* bare ruthenium(0001), reaction Ru(tmm)(CO)3 → C7H5O3Ru* + H* (by C-H scission; Ru(tmm)(CO)3 = tricarbonyl(trimethylenemethane)ruthenium) at a full inhibitor layer of butyltrihydroxysilane (bound by Si(nBu)(OH)3 → SiC4H11O3* + ½ H2; 5.1 per nm²), 1.57 nm² cell: optB88-vdW//r²SCAN+rVV10 (remark: not checked against measurements; from a constrained structure, not a true saddle; the inhibitors move aside, over an unknown barrier) ETS − E(separated reactants) 3.82 eV, activation energy from the adsorbed state 4.36 eV, ΔE‡ shift of the TS level by the inhibitor (inhibited − uninhibited, best site on each) 6.55 eV